First-principles data

Task: estimate the r2SCAN ΔSCF on HSE06 geometries result for an O atom (bonded to 1 Al at 1.83 Å and 3 Hf at 2.12 to 2.30 Å; 2.6 Å from the defect's centre; 0.6 Å into the amorphous HfO2 from the interface) at an O vacancy (charge -2; 0.5 Å into the amorphous Al2O3 from the interface) in a stack of a-HfO2/a-Al2O3 stack (remark: atoms' shifts narrowly missed their lab check; one small model of the interface).
Answer: O 1s binding energy shift relative to the average inside the defect-free amorphous HfO2 0.38 eV

Q: What does ωB97M-V//r2SCAN+rVV10 give for the etch step *HfF5 + *O + HF(g) + HF(g) → *HfF5-F + *O-H + HF(g) (HF splitting its H-F bond over HfF5 and O, with a second HF as the proton's relay) on amorphous HfO2 surface with an F coverage of 6.7 nm⁻² (at a site where one Hf atom starts bonded to F at 1.89, F at 2.06, F at 2.09, F at 2.15, F at 2.16, O at 1.96 Å, 1.19 nm² cell) (remark: not checked against measurements; one patch of a glass that a learned potential made; one site of one small amorphous model; the surface is metastable, as it has a lower form)?
A: The initial-state coadsorption energy E_coads for both molecules (negative values indicate binding) is -1.39 eV, the reaction energy ΔE = E(separated products) − E(separated reactants) is -0.58 eV, the best-site net reaction energy including product desorption, relative to the separated reactants is -0.88 eV and the ΔE from separated reactants to adsorbed products, prior to desorption is -1.42 eV.

Q: What does PBE0-D3(BJ)//ωB97X-D3(BJ) give for the gas-phase ion-pair formation e⁻ + Si(OH)(OEt)3 → Si(OEt)3⁺ + OH⁻ + e⁻ (remark: not checked against measurements)?
A: The thermochemical onset at 0 K is 9.94 eV.

Task: estimate the scalar-relativistic ωB97M-V result for a two-atom system of uncharged P and Ir in free space (lowest electronic state found, relative to the separated-atom limit) (remark: not checked against measurements).
Answer: interaction potential at an internuclear distance of 0.6 Å 895.7 eV, interaction potential at an internuclear distance of 0.7 Å 528.8 eV and interaction potential at an internuclear distance of 0.8 Å 322.4 eV

Task: estimate the ωB97M-V//ωB97X-D3(BJ) result for gaseous IrO2F (name: fluorodioxoiridium).
Answer: 2S+1 (ground state) 1

Task: estimate the PBE0-D3(BJ)/SMD//B3LYP-D4 result for the reaction of H2O with Si(OH)(OSiH3)(NHSiH3)2 in water to give SiH3(NH2) and Si(OH)2(OSiH3)(NHSiH3) (in pure water, 1 M undissociated molecules, continuum solvation only) (remark: checked against only a few measurements).
Answer: G(products) − G(reactants) at 25 °C -32.2 kJ/mol

Q: What does RPBE on r2SCAN+rVV10 geometries give for a shorted PbTiO3-based FeCAP (P4mm phase, (001) orientation) with Pt(001) electrodes (TiO2-terminated film of 17 cation planes under -3% biaxial strain, fcc Pt electrodes coherently strained to the film, sharp interfaces, monodomain) (remark: the same calculation in HSE06 missed its lab check)?
A: The electron Schottky barrier height with polarization pointing away from the interface is 1.19 eV, the n-type Schottky barrier with polarisation pointing towards the interface is 1.40 eV, the EF − EV at the interface that the polarisation points away from is 0.66 eV and the hole SBH at the interface on the head side of the polarization vector is 0.45 eV.

Q: What does DFT-r2SCAN give for sp²-bonded a-BN with one extra Mg atom (charge state 0, averaged over cells) (remark: the glass is a bond-switching model)?
A: The QTAIM charge of Mg at the transition state of migration is 1.72 e, the total magnetic moment at the transition state of migration is 0 Bohr magnetons, the nearest-neighbor distance of Mg at the transition state of migration is 1.95 Å and the deformation energy of the glass at the diffusion transition state is 2.78 eV.

Q: What does optB88-vdW//rev-vdW-DF2 give for Ti(C6H6)2 adsorbed on Al-terminated γ-TiAl(110) (remark: the same calculation in rev-vdW-DF2 missed its lab check)?
A: The adsorption energy ΔE_ads (exothermic negative) is -0.83 eV and the formation energy E_f with respect to solid titanium and gaseous CH4 and H2 is 11.69 eV.

Task: estimate the RPBE result for a single molybdenum atom on the (100) face of tungsten (remark: the same calculation in r2SCAN+rVV10 missed its lab check on metal adatoms).
Answer: atomic adsorption energy with respect to the isolated atom (negative means binding) -5.781 eV

Task: estimate the a collision-limit estimate on CCSD(T)//PBE0-D3(BJ) result for the gas-phase reaction NbF4Cl → NbF4 + Cl (remark: not checked against measurements).
Answer: log10 of an upper bound on the high-pressure rate constant in s⁻¹ at 200 °C -21.1, log10 of an upper bound on the high-pressure rate constant in s⁻¹ at 300 °C -14.4 and log10 of an upper bound on the high-pressure rate constant in s⁻¹ at 400 °C -9.8

Task: estimate the r2SCAN with HSE06 band edges + a polaron self-interaction correction result for La on Zr's site in ZrO2 (space group Pca21) (remark: less sure for a partly filled d or f shell; a charge may not be stable; the host's gap may be too narrow; this method missed its lab check).
Answer: (+/0) donor level above the valence band 0.86 eV, (+/0) donor level below the conduction band 4.64 eV, (0/-) acceptor level above the valence band 0.88 eV and (0/-) acceptor level below the conduction band 4.62 eV

Q: What does rev-vdW-DF2 give for CH3O* on Ni(111) (periodic surface cell of 0.85 square nanometres)?
A: The surface work function at 1.2 adsorbates/nm² is 4.66 eV, the Bader net charge per adsorbed species (mean) at 1.2/nm² is -0.49 e, the surface work function at 2.4 adsorbates/nm² is 4.12 eV, the Bader net charge per adsorbed species (mean) at 2.4/nm² is -0.51 e, the surface work function at 4.7 adsorbates/nm² is 3.36 eV and the Bader net charge per adsorbed species (mean) at 4.7/nm² is -0.54 e.

Q: What does ωB97M-V/SMD//B3LYP-D4 give for the aqueous cleavage of the Si-Si bond of SiH3-SiH3 (a cluster model of silicon) by water (helped by NH3) (with 3 extra explicit water molecules and 1 M etchant, via an associative route) (remark: this method missed its lab check)?
A: The ΔG(separated reactants → reactant complex) at 25 °C is 29.2 kJ/mol, the relative Gibbs energy of TS1 (Si-O bond forming and H transfer, 25 °C, separated reactants taken as zero) is 77.7 kJ/mol, the G_rel of the 1st intermediate (adduct, T = 25 °C, referenced to separated reactants) is 71.7 kJ/mol, the relative Gibbs energy of TS2 (Si-Si cleavage, 25 °C, separated reactants = 0) is 80.1 kJ/mol, the free energy of intermediate 2, with the bond cleaved and a new group on the centre, relative to the isolated reactants at 25 °C is 63.0 kJ/mol and the ΔG(TS3, H transfer) vs. separated reactants at 25 °C is 63.0 kJ/mol.

Q: What does LAK on r2SCAN geometries give for an O atom (bonded to 1 In, 1 Ga and 1 Zn at 1.83 to 2.18 Å) in amorphous In-Ga-Zn-O (In:Ga:Zn = 4:2:3) (non-defective cell, melt-quench realization 3) (remark: such values missed their lab check; a learned potential made the glass)?
A: The nuclear quadrupole coupling constant C_Q of ¹⁷O is 3.20 MHz.

Q: What does ωB97M-V//r2SCAN+rVV10 give for trichloro(cyclopentadienyl)hafnium adsorbed on a full inhibitor layer of acetylacetone (enol) (bound by Hacac + NH2* → C5H7O2* + NH3; 3.4 per nm²), less one molecule per cell, on non-crystalline Si3N4 with 4.3 surface NH2 and 4.3 surface NH per square nanometer (1.16 nm² periodic slab model) (remark: not checked against measurements; one patch of a glass that a learned potential made; the slab has a lower form)?
A: The energy of molecular adsorption, with negative values meaning bound is -1.07 eV.